Computed values

## Pb2Sn2HgS5 in Cm, +1.5% biaxial strain in the (010) plane
HSE06 results
calculated minimum direct energy gap: 1.082 eV
E(ε) − E(0): 3.099 meV/atom
half-trace of the in-plane stress tensor (compression negative): 1.235 GPa